Computed values

Formula & Case & Theory & ΔS(298 K, 1 bar) relative to separated reactants [J/(mol K)] & Ti–H distance for the extra bond between the two reactants [Å] & Mayer bond order for the additional inter-reactant Ti-H bond & Hirshfeld charge of the first reactant fragment [e] \\
\hline
intermediate in the insertion reaction TiCl4 + GeH2 → Ti(GeH2Cl)Cl3 in the gas phase & singlet state, off-pathway, with both old and new bonds present & ωB97X-D3(BJ) & -152.6 & 1.97 & 0.32 & -0.15 \\